Simulation summary

## cyclo[CH(O)CHCHCHCHCH](ad) → C$_6$H$_6$(ad) + O(ad) on molybdenum (110)
rev-vdW-DF2 results
remark: not checked against measurements
ΔE of reaction with adsorbates at infinite separation: -1.86 eV